Simulation summary

- orthorhombic Al₈Ir₂Mo [Immm], neutral antisite Al on the Ir sublattice, simulation box of 44 atoms: GGA-PBEsol density of states within about 0.4 eV of the Fermi energy 0.328 states/eV per atom
- tetragonal LaPt₂Zn₂ [P4/mmm], neutral Pt vacancy, simulation box of 30 atoms: r²SCAN density of states within about 0.4 eV of the Fermi energy 0.475 states/eV per atom
- cubic Co₇Ge₆Hf₄ [Im3̄m], La substitutional on Hf, 1 of 8 replaced: HSE06 density of states within about 0.4 eV of the Fermi energy 0.366 states/eV per atom
- tetragonal In₅Rh [I4/mcm], Pb substitutional on In (10-fold site), 1 of 20 replaced: vdW-DF-cx (remark: doubtful) density of states within about 0.4 eV of the Fermi energy 0.400 states/eV per atom
- Nb12Ga6B5C [P-31m]: optB88-vdW density of states within about 0.4 eV of the Fermi energy 0.334 states/eV per atom
- tetragonal BiCa₄OPt [I4mm]: HISS density of states within about 0.4 eV of the Fermi energy 0.262 states/eV per atom
- rhombohedral BaSb₂Sn₄ [R3̄m], neutral Sn vacancy (10-fold site), simulation box of 28 atoms: optB86b-vdW (remark: doubtful) density of states within about 0.4 eV of the Fermi energy 0.455 states/eV per atom
- Ba2Pt6GaAs [R-3m]: HSE06 density of states within about 0.4 eV of the Fermi energy 0.304 states/eV per atom
- tetragonal CrTa₃W₄ [P4/mmm]: optB86b-vdW density of states within about 0.4 eV of the Fermi energy 0.570 states/eV per atom
- Pt8Cu [I4/mmm], neutral Pt vacancy (next to 2 Cu and 10 Pt), 27-atom cell: r²SCAN density of states within about 0.4 eV of the Fermi energy 1.198 states/eV per atom
- trigonal CuGaLa [P31m], neutral Ga vacancy, simulation box of 27 atoms: N12 density of states within about 0.4 eV of the Fermi energy 0.723 states/eV per atom
- cubic CuMgRhSn [F4̄3m], In substitutional on Sn, 25% In-doped: HSE06 (remark: doubtful) density of states within about 0.4 eV of the Fermi energy 0.283 states/eV per atom